{"formula": "pristine Ru(0001)", "case": "bis(cyclopentadienyl)dimethylhafnium adsorbed on a full inhibitor layer of pyridine (bound by pyridine → pyridine*; 2.5 per nm²), less one molecule per cell,, cell footprint 1.57 nm²", "xc": "r2SCAN+rVV10", "minimum C(molecule)–Ru(surface) distance [angstrom]": 2.21, "precursor Hf height above the top non-hydrogen atom of the undisturbed layer [angstrom]": 2.1, "Bader charge of the adsorbate [e]": -0.35}